Calculated properties

crystal & symmetry & case & theory & remark & result \\
\hline
the aqueous conversion of [Pt(SO4)(H2O)3] (square planar, singlet, ligand bound by 1 sulfuryl O) to [Pt(SO4)(H2O)2] (square planar, singlet, ligand bound by 2 sulfuryl O) & - & balanced by liquid water; ligand, in any protonation state: sulfate & ωB97M-V/SMD//B3LYP-D4 with no outer waters & not checked against measurements & ΔG° at 25 °C 8.9 kJ/mol \\
RhCl(CO)₂ + AlH₃ → RhH(CO)₂ + AlH₂Cl (gas-phase ligand exchange) & - & - & ωB97X-D3(BJ) & - & length of the new rhodium–hydrogen bond in the first reaction product 1.52 Å; MBO of the newly formed Rh–H bond in product 1 0.92; Rh Hirshfeld charge (first product) 0.08 e; Al-Cl bond length in the second product (bond formed by the reaction) 2.10 Å; Al-Cl Mayer BO (bond formed, product 2) 1.18; Hirshfeld charge at the Al center of the second product 0.52 e \\
gas-phase dissociation AlCl(OiPr) → AlCl + OiPr & - & - & r²SCAN-D4//ωB97X-D3(BJ) & not checked against measurements & bond dissociation energy at 0 K 3.01 eV \\
O-covered Ir(111) (0.25 ML, fcc sites, 2×2) & - & C atom (in C4F5; bonded to F and 2 C, and to Ir of the surface; one of 2 alike) of reacted hexafluorobutadiene (split into F (on Ir) and C4F5 (on Ir and O)), θ = 0.98 nm⁻² & RPBE ΔSCF on r²SCAN+rVV10 geometries & not checked against measurements; other products may be lower & core-level C 1s binding-energy shift (relative to C bonded to 2 C and F in gaseous C4F6, after adding the adsorbate-free surface's work function) -2.76 eV \\
β-phase Si₃N₄ (0001) surface with areal densities of 6.0 NH₂/nm² and 6.0 NH/nm² & - & band of the rock of CH3 bonded to Si (mixed with the antisymmetric Si-C stretch of CH3 bonded to Si; the 2nd highest in wavenumber of 3 such; 2 modes per cell) at the reacting site after the step N-H* + SiMe2(NMe2)2 → N-SiMe2(NMe2)* + HNMe2, A_cell = 1.5 nm² & rev-vdW-DF2 & not checked against measurements; the product may have lower forms & infrared intensity I⊥ (per cell, field perpendicular to the surface plane) 7.8 km/mol \\
solid C3H6F5NOSi (SMILES C[N+]1(C)O[Si-]1(F)(F)C(F)(F)F) & - & molecular crystal, space group Pnma, 4 formula units per primitive cell & PBE0-D4//rev-vdW-DF2 & the same calculation in rev-vdW-DF2 missed its lab check on differences between like compounds; the molecule's bonding changes as it leaves the crystal & E_sub (no ZPE or thermal corrections) 65.6 kJ/mol; ΔH_subl at T = 298 K 60.5 kJ/mol; DFT-D4 dispersion term in the electronic sublimation energy 48.3 kJ/mol \\
molybdenum disilicide & I4/mmm & randomly distributed Si vacancies, mean over directions with stationary atoms, defect-to-lattice-site ratio 3.2:100, or 5% of the silicon positions & r²SCAN + Kubo-Greenwood on PBEsol geometries & not checked against measurements; the host has few or slow carriers, so it may be off severalfold & residual electrical resistivity 148 μΩ·cm; ratio of residual resistivity ρ0 to defect content 47 μΩ cm per % of sites \\
monoclinic hafnium oxide & P2₁/c & Fe substitutional on Hf, q = -1, S = 5/2, n_def = 1×10²⁰ cm⁻³, without phonon–carrier scattering, orientational average & r²SCAN + T-matrix and Boltzmann transport & this method missed its lab check on dopants that give free carriers; the defect's scattering is probably a little low; leaves out scattering by the defect's spin or reorientation; the host's anharmonic force constants fit less well than usual & κL (300 K, defect IFC perturbation only) 10.6 W/mK \\
bare GaAs(110) surface & - & etch step Cl2(g) → Cl (on 1 As) + Cl (on 1 Ga) (Cl2 breaking its Cl-Cl bond), A = 1.35 nm² per surface cell & transition-state theory on RPBE//r²SCAN+rVV10 & not checked against measurements; a barrierless path may exist & log10(k [s⁻¹]) from the initial minimum at 25 °C 10.2; log10(k [s⁻¹]) from the initial minimum at 250 °C 11.2 \\
interstitial Bi in amorphous Al₂O₃ & - & charge state q = 0, lowest-energy site per supercell, averaged over supercells & DD-PBE0 on r²SCAN geometries & not checked against measurements; a learned potential made the glass & insertion energy relative to an isolated Bi atom 1.48 eV \\
antipolar orthorhombic (Pbca) HfO₂ doped with 3.12 cat.% Ca, charge-compensated by oxygen vacancies on 1.56% of the O sites & - & epitaxially strained to the (111) plane of the polar phase at -1% biaxial strain, in its own lowest-energy orientation, single Hf₃₁CaO₆₃ SQS & r²SCAN+rVV10 & - & cell volume normalized per cation site 32.81 Å3; mean in-plane stress (tensile positive) -2.9 GPa \\
amorphous SiO2 with 4.1 OH per nm² & - & tricarbonyl(1,3-cyclohexadiene)ruthenium adsorbed on a full inhibitor layer of acetic acid (bound by AcOH + OH* → C2H3O2* + H2O; 3.4 per nm²), less one molecule per cell,, 1.45 nm² cell & ωB97M-V//r²SCAN+rVV10 & not checked against measurements; one patch of a glass that a learned potential made; the slab has a lower form & energy change on adsorption of the intact molecule (negative if bound) -0.75 eV \\
aqueous oxidation of the Si-Si bond of Si(OSiH3)(SiH3)2-SiH3 (a cluster model of silicon under its native oxide) by HO2⁻ & - & reactants plus 3 explicit H2O, etchant conc. 1 M, multistep oxidative route & ωB97M-V/SMD//B3LYP-D4 & this method missed its lab check; rough, as its top isn't a saddle & ΔG‡ component at 25 °C from the electronic energy in vacuum -37.0 kJ/mol; solvation part of ΔG_act (continuum model, T = 25 °C) 9.5 kJ/mol; contribution of the zero-point energy change to the free energy of activation at 25 °C 3.7 kJ/mol; thermal correction to ΔH‡ at 25 °C (ZPE not included) 5.2 kJ/mol; contribution of the entropy of activation to ΔG‡ at 25 °C (−TΔS‡) 40.8 kJ/mol \\
amorphous In-Ga-Zn-O (In:Ga:Zn = 1:3:6) & - & Zn atom (bonded to 4 O at 1.90 to 2.07 Å), quenched structure 3, no defects & HSE06 on r²SCAN geometries & such values missed their lab check; a learned potential made the glass & zinc-67 quadrupolar coupling C_Q 22.5 MHz \\
aq. reaction producing CH₃COOH + SiF₃(OSiH₃) from CH₃C(O)OOH + SiF₃(SiH₃) & - & 1 mol dm⁻³ in pure water, undissociated forms, no explicit solvent & ωB97M-V/SMD//B3LYP-D4 & checked against only a few measurements & Gibbs free energy of reaction at 25 °C -537.2 kJ/mol; ΔE_rxn (electronic) -546.3 kJ/mol \\
α-PbO₂-type polymorph of TiO₂ with 7 substitutional Sn (Ti site) per 8 TiO₂ units & - & single SQS, relaxed to zero stress & HSE06 on r²SCAN+rVV10 geometries & the same calculation in r2SCAN+rVV10 missed its lab check; these methods wrongly put other TiO2 phases below rutile; the α-PbO2-type cell's phonons weren't tested & energy relative to rutile 37.6 meV per formula unit \\
the aqueous cleavage of the Ge-O bond of Ge(OH)F2-OGe(OH)3 (a cluster model of GeO2) by F⁻ & - & 3 further explicit waters, etchant at 1 mol/L, associative path & ωB97M-V/C-PCM//B3LYP-D4 & this method missed its lab check; in ωB97M-V/SMD it lies below a neighboring minimum, so is no barrier from that side & ΔG‡(TS1) vs. separated reactants (Ge–F formation, 25 °C) -11.5 kJ/mol \\
an isolated pair of neutral Ar and Ti atoms & - & lowest electronic state found, positive if the Ti end is positive & scalar-relativistic r²SCAN & - & electric dipole moment at an internuclear distance of 1.8 Å -1.85 D; electric dipole moment at an internuclear distance of 2 Å -2.25 D; electric dipole moment at an internuclear distance of 2.2 Å -2.28 D; electric dipole moment at an internuclear distance of 2.4 Å -2.09 D; electric dipole moment at an internuclear distance of 2.6 Å -1.78 D; electric dipole moment at an internuclear distance of 2.8 Å -1.43 D \\
uncovered (111) face of CoSi₂ with a terminal silicon–cobalt–silicon trilayer & - & C atom (bonded to 3 H and N; one of 6 alike) of intact adsorbed SiH(NMe2)3, θ = 0.91 nm⁻² & RPBE ΔSCF on r²SCAN+rVV10 geometries & not checked against measurements; at best metastable, as a reacted form is lower; the hole is probably overscreened in this small cell & C 1s core-level shift relative to C bonded to 3 H and N in gas-phase SiH(NMe2)3, with the work function of the adsorbate-free surface added 0.13 eV \\
crystalline Si₃Ge (P-4m2) with 2.5×10²⁰ cm⁻³ of Sb impurities at 2.08% Ge-site occupancy & - & ordered alloy supercell, periodic charge-neutral doping, pristine r2SCAN lattice constants, SOC not included & r2SCAN meta-GGA & the same calculation in HSE06 missed its lab check; the sampled k-points may miss some valleys & Drude effective mass of the pure host with as many conduction electrons on a homogeneous positive background 0.436 m0; Drude plasma frequency of the pristine host with the same electron concentration and a uniform compensating background 0.892 eV \\
amorphous Al₂O₃ with 7.2×10¹⁴ OH/cm² & - & reaction MoCl5 → MoCl4* + Cl* at a full inhibitor layer of CF3C2H4SH (bound by CF3C2H4SH + OH* → C3H4SF3* + H2O; 2.7 per nm²), less one molecule per cell,, 1.11 nm² supercell, gas pressure 10 Pa & transition-state theory on rev-vdW-DF2//r²SCAN+rVV10 & not checked against measurements; from a constrained structure, not a true saddle; one patch of a glass that a learned potential made; the slab has a lower form; with estimated vibrations & log10(k/s⁻¹) from the adsorbed state at 400 °C 2.2 \\
decomposition of surface-bound RuH(PF₃) to RuH* and PF₃* on Ru/Si-terminated CsCl-type RuSi (110) & - & - & r²SCAN+rVV10//rev-vdW-DF2 & the same calculation in rev-vdW-DF2 missed its lab check & forward activation barrier from the adsorbed reactant 1.20 eV \\
Mo(321) slab with a NH₂ adsorbate layer & - & lateral cell area: 1.11 nm² & rev-vdW-DF2 & - & work function at an adsorbate density of 7.2 nm⁻² 2.68 eV; average Bader charge per adsorbate at a coverage of 7.2 nm⁻² -0.53 e; work function at an adsorbate density of 9.0 nm⁻² 2.46 eV; average Bader charge per adsorbate at a coverage of 9.0 nm⁻² -0.54 e; work function at an adsorbate density of 10.8 nm⁻² 2.30 eV; average Bader charge per adsorbate at a coverage of 10.8 nm⁻² -0.53 e \\
amorphous In-Ga-Zn oxide (In:Ga:Zn = 10:1:1) & - & O atom (bonded to 3 In at 2.07 to 2.09 Å), defect-free, quenched sample 2 & r²SCAN with semicore states & such values missed their lab check; a learned potential made the glass & nuclear quadrupole coupling constant C_Q of ¹⁷O 5.16 MHz \\
gaseous Al(CH3CH(CH2)CH3)2(dmap) & - & 10 Pa in 100 Pa of N2, dmap: 1-dimethylamino-2-propoxide & unimolecular rate theory on ωB97M(2)//PBE0-D3(BJ) & the same calculation in ωB97M-V missed its lab check on main-group rates & log10 of the total unimolecular decomposition rate constant in s⁻¹ at 100 °C, one-step channels -12.2; log10 of the total unimolecular decomposition rate constant in s⁻¹ at 200 °C, one-step channels -6.9; log10 of the total unimolecular decomposition rate constant in s⁻¹ at 300 °C, one-step channels -3.3; log10 of the total unimolecular decomposition rate constant in s⁻¹ at 400 °C, one-step channels -0.9; temperature giving a total first-order rate constant of 0.01 s⁻¹ for one-step unimolecular decomposition 350 °C \\
amorphous gallium-zinc oxide (5:1 Ga:Zn) & - & Ga atom (bonded to 5 O; 3.55 Å from the defect) at interstitial H (charge -1; as a hydroxyl; nearest metals Ga at 2.6 Å, Zn at 2.7 Å, Ga at 3.1 Å, Ga at 3.2 Å and Ga at 3.3 Å) & HSE06 on r²SCAN geometries & such values missed their lab check; a learned potential made the glass; metals trap two of the electrons, and in HSE06 such forms are almost never as stable as charge +1; includes a lasting rearrangement of the glass & ⁷¹Ga C_Q -14.4 MHz \\
Ga₂O₃ in the amorphous phase & - & O atom (neighbours Ga at 1.87 Å (which has 4 O), Ga at 1.94 Å (4 O), Ga at 2.22 Å (6 O); H at 1.86 Å; 1.86 Å from the defect) with the most spin in its sphere at interstitial H (charge 0; as H on metal; nearest metals Ga at 1.8 Å, Ga at 2.3 Å, Ga at 2.7 Å, Ga at 3.0 Å and Ga at 3.0 Å) & HSE06 on r²SCAN geometries & a learned potential made the glass; this form is never the stable one in HSE06 & A_iso(¹⁷O) -88.0 MHz; ¹⁷O hyperfine principal value (smallest in magnitude) -24.0 MHz; ¹⁷O hyperfine coupling Ayy (intermediate-magnitude principal value) -25.0 MHz; largest-magnitude ¹⁷O A-tensor principal component -214 MHz \\
bare TiN(100) & - & reaction NMe3 → C3H8N* + H* (by C-H scission, on the surface's metal atoms; NMe3 = trimethylamine), 1.16 nm² cell & RPBE//r²SCAN+rVV10 & r2SCAN+rVV10 missed its lab check on barriers & activation energy Ea referenced to the adsorbed state 2.08 eV; transition-state energy relative to the separated reactants 2.16 eV \\
α-gallium nitride & - & Mg–F defect pair (Mg_Ga–Fᵢ), ground-state configuration in each charge state & r2SCAN meta-GGA & not checked against measurements & E(0/-) - E_VBM 0.51 eV; pressure coefficient of the (0/-1) transition level relative to the valence band maximum -2 meV/GPa; pressure derivative of the (0/-1) level depth below the conduction-band minimum 38 meV/GPa \\
COOH* → CO* + OH* on Al-terminated γ-TiAl(110) & - & - & r²SCAN+rVV10//rev-vdW-DF2 & the same calculation in rev-vdW-DF2 missed its lab check; the slab's lower magnetic state isn't used & forward activation barrier from the adsorbed reactant 0.06 eV \\
gas-phase dissociative electron attachment e⁻ + Mo(iPr)Cl5 → MoCl5 + iPr⁻ & - & - & r²SCAN-D4//ωB97X-D3(BJ) & not checked against measurements & 0 K thermochemical threshold energy 0.87 eV \\
unsaturated bond on a Si atom bonded to three other Si atoms, close to the interface of HfO₂ on Si(001) & - & 0.6 Å into the Si from interface 1, the upper (001) face of Si against HfO2, total charge 0, reaction: Si-H → H in one of that atom's back bonds & HSE06 hybrid DFT & one path at one site in one model; this method missed its lab check & ETS − EIS 1.50 eV; reverse barrier 0.11 eV; reaction energy 1.39 eV \\